DFT results

We ran hybrid DFT (HSE06) on Sr₃Sc₄O₉ (#146) and found that its calculated smallest direct band-gap energy E_g,dir is 5.40 eV.

When the BaMgO₂ (112̄2) surface (#152) is calculated with DFT (r2SCAN), the surface energy γ is 1.07 J/m^2.